Computed values

Q: What does DFT-r2SCAN give for ZnCuSb (space group F-43m, no. 216)?
A: The mean atomic volume is 18 Å3/atom.

Q: What does DFT-r2SCAN give for ThIr2 (space group Fd-3m) (remark: with most of the surface rearranged)?
A: The elongation of the Wulff shape is 1, the ECS flatness is 1, the mean surface energy of the equilibrium morphology is 1.76 J m⁻², the formation energy of a 5-nanometer particle is -0.611 eV atom⁻¹ and the equilibrium morphology sphericity is 0.98.

Q: What does r²SCAN+rVV10 give for InPtLa (space group P-62m, no. 189)?
A: The modulus of rigidity is 33 GPa and the Young's modulus E is 90 GPa.

Q: What does r²SCAN+rVV10 give for NdCsS2 (space group P6_3/mmc, no. 194) (remark: 4f levels left out)?
A: The computed band gap Eg is 2.5 eV.

Q: What does DFT-HSE06 give for Rb2ZrSe3 (space group C2/c)?
A: The computed band gap Eg is 2.1 eV.

Task: estimate the DFT-r2SCAN result for a (01-15)-oriented surface of Y4Sb3Se (space group R-3m, no. 166).
Answer: E_vac − EF 3.6 eV

Task: estimate the DFT-r2SCAN result for lithium triniobate (space group P2_1/c, no. 14).
Answer: K0 106 GPa

Q: What does r²SCAN+U give for Nd2CoMnO6 (space group P21/c) (remark: 4f moments left out)?
A: The net spin moment is 0.6 Bohr magnetons per atom.

Task: estimate the DFT-r2SCAN result for Nb8O12F (space group P-1, no. 2) (no spin).
Answer: mean atomic volume 11 Å3/atom

Task: estimate the DFT-r2SCAN result for ScTa2O6 (space group P321).
Answer: net spin moment 0.1 Bohr magnetons per atom

Task: estimate the r²SCAN+rVV10 result for PZT 20/80 (space group Cmm2, no. 35).
Answer: K0 106 GPa

Task: estimate the r²SCAN+rVV10 result for Bi2WO10Te2 (space group C2/c, no. 15).
Answer: ΔHf -1.6 eV atom⁻¹